Simulation summary

We ran r2SCAN+rVV10 on a (011)-oriented Cs3HgCl5 surface (#62) (terminated by Cl over Cl and Cs, from the bulk band edges) and found that its EA is 3.49 eV. When a (010)-oriented PbZrO3 surface (#55) (terminated by 2 O over O, from the bulk band edges) is calculated with DFT-HSE06, the EA is 2.01 eV. When a (21-30)-oriented Cs2NaC6N9 surface (#176) (terminated by 0.5 N (out of NaN) over C, 2 N (out of CN2), C, half a plane of N, Cs, C (out of CN2), N, NaN0.5 (out of NaN) and N, from the bulk band edges) is calculated with DFT-HSE06, the EA is 1.43 eV. When a (011)-oriented BPS4 surface (#23) (terminated by S over S and BP, from the bulk band edges) is calculated with DFT-HSE06, the EA is 3.47 eV. We ran DFT-HSE06 on a (100)-oriented Zn3BeO4 surface (#31) (terminated by ZnBeO2 over O, from the bulk band edges) and found that its EA is 4.04 eV. We ran DFT-HSE06 on a (0001)-oriented Ta2O3(SeO4)2 surface (#166) (terminated by O over Se, from the bulk band edges) and found that its EA is 5.94 eV. We ran DFT-HSE06 on a (10-10)-oriented CdS surface (#186) (terminated by CdS over Cd2S2, from the bulk band edges) and found that its EA is 4.58 eV. In experiments on CdS (wurtzite, P63mc), the electron affinity is 4.73 eV. When a (010)-oriented monoclinic As2Se3 surface (#14) (terminated by Se over Se and As, from the bulk band edges) is calculated with DFT-HSE06, the EA is 3.72 eV. We ran DFT-HSE06 on a (011)-oriented Ag2ZnAlF7 weberite surface (terminated by 2 F over F, from the bulk band edges) and found that its EA is 4.52 eV. When the (100) surface of SrGe2O5 (C2/c) (ending in O over O and SrGe2O, from the bulk band edges) is calculated with DFT-r2SCAN, the EA is 3.72 eV. We ran DFT-HSE06 on a (01-1)-oriented AlVO4 surface (#2) (terminated by O over 2 O, from the bulk band edges) and found that its EA is 3.81 eV. We ran DFT-r2SCAN on a (10-10)-oriented wurtzite GaP surface (terminated by GaP over GaP, from the bulk band edges) and found that its EA is 3.65 eV. Experimentally, GaP (cubic, F-43m) has an electron affinity of 4 eV. When a (102)-oriented Ba2SrO3 surface (#70) (terminated by half a plane of Ba2O2 over BaSrO2, from the bulk band edges) is calculated with DFT-HSE06, the EA is 0.21 eV. When the (33-1) surface of HgCd2Te3 (Cc) (ending in HgCd2Te3 over HgCd2Te3, from the bulk band edges) is calculated with DFT-HSE06, the EA is 4.56 eV. When a (11-20)-oriented LiClO4·3H2O surface (#186) (terminated by half a plane of H over half a plane of H and O, from the bulk band edges) is calculated with r2SCAN+rVV10, the EA is 1.21 eV. When a (1-10)-oriented Y3CuO6 surface (#2) (terminated by O over O and O, from the bulk band edges) is calculated with DFT-HSE06, the EA is 4.74 eV. When a (2-1-11)-oriented Na14Mn2O9 surface (#147) (terminated by Na over Na and Na3Mn, from the bulk band edges) is calculated with r2SCAN+U, the EA is 1.14 eV. We ran DFT-r2SCAN on a (20-1)-oriented Li2O2 surface (#12) (terminated by Li over O, from the bulk band edges) and found that its EA is 0.86 eV. When a (001)-oriented InO surface (#139) (terminated by In over 2 O, from the bulk band edges) is calculated with DFT-HSE06, the EA is 4.05 eV. We ran DFT-r2SCAN on a (010)-oriented La2SnS5 surface (#55) (terminated by S over La, from the bulk band edges) and found that its EA is 4.12 eV. We ran DFT-HSE06 on a (100)-oriented KF·2H2O surface (#26) (terminated by F0.5H2O (out of FH2O) over H, from the bulk band edges) and found that its EA is 0.71 eV. We ran DFT-HSE06 on a (001)-oriented Cd2Si2AsP3 surface (#5) (terminated by half a plane of As over Cd, from the bulk band edges) and found that its EA is 3.22 eV. When the (100) surface of Na5Al3F14 (P4/mnc) (ending in 2 Na over half a plane of F and 2 F, from the bulk band edges) is calculated with DFT-HSE06, the EA is -0.71 eV. When a (101)-oriented Ag2GaBSe4 surface (#82) (terminated by Se over B, from the bulk band edges) is calculated with DFT-HSE06, the EA is 4.25 eV.